Computed values

a-SiO2 (4.1 Si-CH3/nm²), F atom (bonded to Si of the surface) of adsorbed atomic F, θ = 0.69 nm⁻² | PBEsol ΔSCF on r2SCAN+rVV10 geometries (remark: not checked against measurements; one small patch, and a learned potential made the glass; at best metastable, as a reacted form is lower) | E_B(F 1s) − E_B(F 1s, F bonded to H in HF gas): -3.69 eV
polar orthorhombic (Pca21) Hf0.5Zr0.5O2 with Be on 3.12% of the cation sites and compensating vacancies on 1.56% of the O sites, (111) film at 0% biaxial strain, one quasi-random Zr16Hf15BeO63 cell, uniform polarization reversal with the polar and spacer layers swapping roles | DFT-LDA (remark: the same calculation in r2SCAN+rVV10 missed its lab check; real films switch at far lower fields) | E_c (intrinsic, max. path slope, forward): 10.7 MV/cm | intrinsic E_c from the steepest slope of the path (backward): 10.4 MV/cm
InAs (space group F-43m), under uniaxial compression along [111], all other stress components relaxed | r²SCAN | elastic strain energy per atom under a compressive strain of 12%: 121.2 meV/atom | elastic strain energy per atom under a compressive strain of 14%: 163.1 meV/atom | elastic strain energy per atom under a compressive strain of 16%: 210.2 meV/atom | elastic strain energy per atom under a compressive strain of 18%: 262.1 meV/atom
the gas-phase dissociative electron attachment e⁻ + PMe2(NEtMe) → PMe(NEtMe)⁻ + CH3 | CCSD(T)//ωB97X-D3(BJ) (remark: not checked against measurements) | minimum energy thermochemically required for the reaction at 0 K: 2.39 eV
polar orthorhombic (Pca21) Hf0.5Zr0.5O2 with Y on 6.25% of the cation sites and Ta on 6.25% of the cation sites, (001) film at 0% biaxial strain, one quasi-random Hf14Zr14Y2Ta2O64 cell, uniform polarization reversal with oxygen crossing the cation planes, through Pbcm | r2SCAN+rVV10 | mean anion–cation relative displacement: 0.700 Å | effective charge of an anion over its travel: -2.03 e
thermal ALD of Ru on Ru(10-15) using Ru(DMPD)2 and HCOOH, doses: 10 Pa for 2 s then 100 Pa for 10 s, with 5 s purges, dmpd: 2,4-dimethylpentadienyl | a mean-field microkinetic model on RPBE//rev-vdW-DF2 (worse than guessing on published processes) (remark: this model missed its lab check; every site acts as a step edge in the model; the precursor already loosens a ligand as it lands; the model has no sink for the precursor's carbon, so any that stays limits growth; near this end, deposition starts late, within 200 more cycles) | low-temperature edge of the ALD window for temperatures scanned from 50 to 400 °C: 400 °C
beta-Ga2O3, (S_O + Ga_i) complex, charge +3, on the Ga site with 4 O at 1.84 to 1.87 Å and the O site with 3 Ga at 1.84 to 1.94 Å, atom: S with 4 Ga at 2.22 to 2.59 Å and 4 O at 2.85 to 2.87 Å, part of the defect | r²SCAN | S Bader charge q (ground state): -0.97 e
AlCl adsorbed on Al-terminated Ni2Al3(10-11) | rev-vdW-DF2 | ZPE change on adsorption: 0.04 eV | adsorbate net charge from Bader charge analysis: -0.21 e | work-function difference between the surface with and without the adsorbate, one adsorbate per 1.21 nm²: 0.89 eV | highest harmonic wavenumber of the adsorbate: 502 1/cm
RuSi (space group Pm-3m), Al diffusion by exchange with a vacancy, substitutional on the Si site, paired with a Si vacancy, chemical potentials limited by the elemental phases or spontaneous vacancy formation, competing compounds neglected | r²SCAN (remark: this method missed its lab check; diffusion in real samples may be far faster) | E_a for diffusion, equilibrium c_v, Ru-rich: 2.81 eV | E_a for diffusion, equilibrium c_v, Si-rich: 3.08 eV
an O vacancy in amorphous In-Ga oxide (In:Ga = 3:1), 180-atom sample no. 8 | r2SCAN + transition-state theory (remark: a learned potential made the glass; not checked against measurements; corrected for the glass's own relaxation) | common logarithm of the pre-exponential diffusion constant D₀ in cm² s⁻¹, charge state +2, 100 to 400 °C: -0.5
silicon (111) terminated atop every surface silicon atom by hydrogen, with 7.8 hydrogen per nm² exchanged for chlorine, one impact of a neutral 25 eV Ar atom, normal incidence, impact parameter 1.72 Å to Cl (2.1 Å above the top) and 1.72 Å to Si (at the top), slab at 0 K | RPBE molecular dynamics (remark: not checked against measurements; one trajectory, not a mean) | max. Ar depth relative to the highest host atom (positive below, negative above): 2.37 Å | E_recoil,max (slab atoms): 4.09 eV
hydrolytic cleavage of the indium–oxygen bond of the In2O3 model compound In(OH)F(H2O)-OIn(OH)2(H2O) by H3O⁺ in aqueous acid, with 3 extra water molecules treated explicitly, 1 mol L⁻¹ etchant, via hydrolysis | ωB97M-V/C-PCM//B3LYP-D4 (remark: this method missed its lab check; includes the metal's uptake of water; the metal may hold too few waters; forms with a further bridge, which can be much lower, were left out) | G_rel of the reactant complex (RC) at 25 °C, with the infinitely separated reactants set to zero: -129.8 kJ/mol | free energy change from the separate reactants to the In-O bond-breaking transition state at 25 °C: -85.7 kJ/mol | free energy of the product complex with respect to the isolated reactants at 25 °C: -101.0 kJ/mol
amorphous In-Ga-Zn oxide (In:Ga:Zn = 2:3:1), Ga atom (neighbours O at 1.81, 1.84, 1.87 and 1.89 Å; nearest metal Ga at 2.92 Å; 2.33 Å from the defect) at an O vacancy (charge +2; the missing O was bonded to 1 In, 2 Ga and 1 Zn; nearest metals Zn at 2.2 Å, Ga at 2.3 Å, Ga at 2.3 Å, In at 2.5 Å and Ga at 3.3 Å) | HSE06 on r2SCAN geometries (remark: such values missed their lab check; a learned potential made the glass; includes a lasting rearrangement of the glass) | gallium-71 quadrupolar coupling C_Q: -16.3 MHz | electric-field-gradient (EFG) asymmetry η: 0.60
HF* + O* → OH* + F* on Ir(100) | harmonic transition-state theory on rev-vdW-DF2 (remark: this method missed its lab check on barriers; no saddle was found on the path) | log10 of the forward rate constant in site⁻¹ s⁻¹ at 200 °C and unit coverages: 12.0 | log10 of the forward rate constant in site⁻¹ s⁻¹ at 300 °C and unit coverages: 12.0 | log10 of the forward rate constant in site⁻¹ s⁻¹ at 400 °C and unit coverages: 11.9
amorphous In-Ga-Zn oxide (In:Ga:Zn = 2:1:3), In atom (bonded to 5 O; 3.81 Å from the defect) at interstitial H (charge -1; as H on metal; nearest metals Zn at 1.6 Å, In at 1.9 Å, In at 3.1 Å, In at 3.3 Å and Zn at 3.5 Å) | LAK on r2SCAN geometries (remark: such values missed their lab check, which had only other elements; a learned potential made the glass; usually not the lowest form at this charge) | indium-115 quadrupolar coupling C_Q: 205 MHz
monoclinic ZrO2 (space group P21/c), (Ti_Zr + V_O) complex, q = +2, 3-fold coordinated O site, host O–Zr bond lengths 2.05–2.16 Å | r²SCAN | Bader charge on a single O atom at 3.0 Å from the defect centre: -1.30 e | Bader charge on a single O atom at 3.2 Å from the defect centre: -1.31 e | q_Bader(O) at 3.3 Å from the defect centre (mean of 2 atoms, lower-valued of 2 distinct sets there): -1.37 e | O QTAIM charge (single atom, 3.3 Å from the defect centre, higher-valued of 2 site types there): -1.31 e | Bader charge on a single Zr atom at 3.3 Å from the defect centre: 2.63 e | avg. Bader charge (2 Zr sites, 3.8 Å from defect center): 2.67 e
4H-SiC(11-20) with 29.8 O per nm² adsorbed onto the initially bare surface, removal of one surface atom as CO2(g), 1.07 nm^2 surface supercell | r2SCAN+rVV10 (remark: not checked against measurements; a rebuilt layer, which a real surface needn't reach; an upper bound) | ΔE_rem (minimum over sites found, any ligands supplied by the surface): 0.03 eV
gaseous CHClBr2, name: dibromochloromethane | binary-encounter-Bethe (BEB) theory on G0W0 levels//ωB97X-D3(BJ) (remark: not checked against measurements) | total electron-impact ionization cross section at 100 eV: 13.2 Å² | total electron-impact ionization cross section at 200 eV: 10.0 Å² | total electron-impact ionization cross section at 500 eV: 5.66 Å² | total electron-impact ionization cross section at 1000 eV: 3.37 Å²
GeO2 (amorphous), one H2O molecule, saddle-point configuration at one amorphous cell's bottleneck, nearest atom 2.01 Å from the bottleneck center in the gas-free matrix, minimum penetrant–matrix distance H–O 1.93 Å | r2SCAN+rVV10 (remark: a learned potential made the glass; one of the path's saddles is unconfirmed, so the barrier may be too low; a lower path may be missing) | net AIM charge on the molecule: 0.04 e | length of the molecule's longest bond: 0.972 Å | maximum atomic displacement of the glass: 0.81 Å | glass-network distortion energy ΔE_dist: 0.56 eV
InAlP2 (P-4m2) with Ge on 3.12% of the In sites (3.4×10²⁰ cm⁻³), ordered alloy, periodic array of neutral dopants, at the undoped r2SCAN lattice, no spin-orbit coupling | r²SCAN (remark: not checked against measurements) | proportion of the CBM wavefunction residing on Ge: 3.4 % | minority-minus-majority spin splitting of the conduction band minimum (CBM): 0.012 eV
one Ca atom on free-standing monolayer 1H-WS2 with two neighbouring S vacancies in the upper face, where it lands from above | r2SCAN+rVV10 (remark: this method missed its lab check) | atom height above the monolayer mid-plane: 2.58 Å
SiH3Cl/NiSi2(111) (Si termination, PF3 precoverage 1.7 nm⁻²), cell cross-section 1.15 nm^2 | optB88-vdW//rev-vdW-DF2 (remark: the same calculation in rev-vdW-DF2 missed its lab check on clean surfaces) | adsorption energy ΔE_ads (exothermic negative): -0.42 eV | adsorption energy relative to that on the clean surface (positive = destabilized): -0.06 eV
bare hexagonal La2O3(0001), surface O atom (bonded to 4 La; 1.0 Å below the adsorbate-free surface's top heavy atom) beside reacted Si2H6 (split into SiH3 (on O) and SiH3 (on La)), coverage 0.83 per nm² | PBEsol ΔSCF on r2SCAN+rVV10 geometries (remark: its lab check passed, but had no case like this; the substrate's O line converged slowly; other products may be lower; a little less sure, as it converged slowly) | O 1s CLS relative to the substrate component: -0.18 eV
pristine GaAs (110) facet, B atom (bonded to 3 F, and to As of the surface) of intact adsorbed BF3, θ = 0.74 nm⁻² | HSE06 ΔSCF on r2SCAN+rVV10 geometries (remark: not checked against measurements) | B 1s BE shift from B with 3 bonded F neighbors in BF3 vapor: -4.80 eV